Computed values

| Crystal | Case | Theory | Remark | Cross section at the 1st of 2 maxima in the O K-edge NEXAFS spectrum [Mb] | Peak absorption cross section at the oxygen K edge (2nd peak out of 2) [Mb] |
|---|---|---|---|---|---|
| amorphous InGaZnO4 of low density (5.53 g/cm³) | O atom (neighbours Ga at 1.85 Å (which has 4 O), Ga at 1.90 Å (4 O), In at 2.16 Å (6 O)), defect-free, quenched sample 2, 1 eV broadening, energy scale calibrated to ZnO's measured peak | LAK with a full core hole on r2SCAN geometries | not checked against measurements; a learned potential made the glass | 1.40 | 0.41 |